Simulation summary

## (100) face of silicon, 2×1 reconstructed and covered with one hydrogen per dimer atom, after 3.4 hydrogen atoms per square nanometer are swapped for iodine, recoil ejection of SiI from the surface, kick along the outward normal to the group SiI as a whole, which has 3 Si-Si bonds to the surface and whose Si lies 2.27 Å below the highest atom, 1.18 nm² cell at 0 K
DFT (r2SCAN) results
mean length of its Si-Si bonds to the surface (before the kick): 2.37 Å
Si-I bond length within the group (before the kick): 2.47 Å
total Bader charge of the group (before the kick): -0.14 e